Compound & Symmetry & Method & Colour CIELAB (L*) & Colour CIELAB (a*) & Colour CIELAB (b*) & Colour CIELAB (C*) \\
\hline
Sc$_2$Ir$_3$Al intermetallic & #194 & DFT-r2SCAN & 76 & 3 & -5 & 6 \\